First-principles data

According to HSE06 hybrid DFT, Co3(P2O7)2 [P-1] has a sizes of the largest moments within atomic spheres (Co) of 3.01 μB and a sizes of the largest moments within atomic spheres (O) of 0.14 μB. According to r2SCAN meta-GGA, Sr5Mg3 [P4/mmm] has a nearest neighbours (Sr–Mg) of 3.63 Å. According to r2SCAN meta-GGA, ScMg4Pt5 [P4/mmm] has a volume of 16.0 Å³ per atom. According to r2SCAN shifted to the HSE06 gap, RbNaTiO3 [C2/c] has a refractive index at long wavelengths of 1.80, an electronic permittivity of 3.25, a refractive index at 589 nm of 1.83, a birefringence at long wavelengths of 0.091, a birefringence at 589 nm of 0.096 and a Abbe number of 36. According to r2SCAN meta-GGA, Pd12Zn3As [P4/mmm] has a states at the Fermi level per eV per atom of its element (Pd 4d) of 0.95, a states at the Fermi level per eV per atom of its element (Zn 3d) of 0.015, a states at the Fermi level per eV per atom of its element (As 4s) of 0.031 and a states at the Fermi level per eV per atom of its element (As 4p) of 0.36. At the r2SCAN meta-GGA level, Ni5GeB [P4/mmm] shows a quadrupole coupling size (B) of 0.229 MHz and a highest NQR line (B) of 0.114 MHz. At the r2SCAN+U level, K3UCl6 [P21/c] shows a sizes of spin moments (with spin-orbit coupling, U) of 2.61 μB and a net spin moment (with spin-orbit coupling) of 2.90 μB per formula unit. At the r2SCAN meta-GGA level, recoil-free γ-ray resonance absorption by ruthenium-99 in La12Ru6In [Im-3] shows an isomer shift against Ru metal (Ru) of 0.04 mm/s, a quadrupole coupling (Ru) of 0.55 mm/s, a field gradient Vzz (Ru) of 7.08 ×10²¹ V/m² and a field gradient's asymmetry (Ru) of 0.75. According to r2SCAN meta-GGA, Sr2ZnAsN [P21/m] has an electron density of states mass of 2.3 m_e, an effective density of conduction states at 300 K of 8.7e+19 per cm³, a distance to the next conduction band of 0.00 eV, a hole mass of 0.29 m_e, a hole density of states mass of 0.64 m_e and an effective density of valence states at 300 K of 1.3e+19 per cm³. According to r2SCAN+U, TlCeIn2Cl6 [R3] has a mean Bader basin volume (Tl) of 33.5 Å³, a mean Bader basin volume (Ce) of 20.7 Å³, a mean Bader basin volume (In) of 34.9 Å³ and a mean Bader basin volume (Cl) of 35.3 Å³. According to r2SCAN meta-GGA, Mg3Ni4P4 [Immm] has an interband ε2 (3 eV) of 10 and an interband ε2 (5 eV) of 8.7. At the HSE06 hybrid DFT level, NaErW2O8 [I-4] (remark: 4f levels left out) shows a theoretical least direct gap of 5.35 eV, a theoretical band gap with spin-orbit coupling of 5.27 eV and a theoretical least direct gap with spin-orbit coupling of 5.28 eV. According to r2SCAN meta-GGA, LiRuAs [P4/nmm] has a mean Bader basin volume (Li) of 3.8 Å³, a mean Bader basin volume (Ru) of 18.5 Å³ and a mean Bader basin volume (As) of 26.9 Å³. According to GW (G₀W₀@r2SCAN), Li7NbO6 [R3] has a theoretical band gap of 6.37 eV. At the r2SCAN meta-GGA level, Pd8SnSb2 [C2/m] shows a theoretical band gap with spin-orbit coupling of 0.00 eV. According to r2SCAN meta-GGA, Mg6NiAg2 [P-62m] has a nearest neighbours (Mg–Ni) of 2.58 Å and a nearest neighbours (Mg–Ag) of 2.90 Å.